DFT results

am-InGaZnO₄, In atom (with a share of the trapped electrons; neighbours O at 2.12, 2.14 and 2.17 Å; nearest metal Zn at 2.62 Å; 2.55 Å from the defect) at interstitial H (charge -1; as a hydroxyl; nearest metals In at 2.6 Å, Zn at 2.6 Å, Ga at 2.7 Å, Ga at 2.8 Å and In at 3.0 Å) | r2SCAN ΔSCF (remark: not checked against measurements; a learned potential made the glass; metals trap two of the electrons, and in HSE06 such forms are almost never as stable as charge +1; includes a lasting rearrangement of the glass; without the cell's charged background, about 0.2 eV higher per unit of positive charge) | core-level In 3d binding-energy shift (relative to its element's mean in the defect-free film): -0.28 eV